Hg₂Cd₅S₆Se [Imm2], +2% strain along [100], no Poisson relaxation by Stillinger-Weber (force field) (remark: without LO-TO splitting) → highest optical phonon frequency at Γ 375 cm⁻¹
Hf₃S₂SeTe₃ [R3], biaxially strained by -2% in the (0001) plane by rVV10 (remark: without LO-TO splitting) → highest optical phonon frequency at Γ 278 cm⁻¹
GaIn₂P₂Sb [I4̄m2] by PET-OMat-S (machine-learned potential) (remark: without LO-TO splitting) → highest optical phonon frequency at Γ 300 cm⁻¹
Al₂Zn₄Mg [C2/m] by PBEsol (remark: without LO-TO splitting) → highest optical phonon frequency at Γ 449 cm⁻¹